First-principles data

According to PBEsol, SrAg₂Se₂ in P3̄m1, No. 164 (remark: without LO-TO splitting) has a highest Γ-point phonon frequency of 167 cm⁻¹.
According to PBEsol, Ag2SnGeBr6 in R3 has a softest optical mode frequency at q = 0 (negative if unstable) of 28.78 cm⁻¹, a mean clamped-ion dielectric constant of 6.364 and a long-wavelength index of refraction (isotropic average) of 2.523.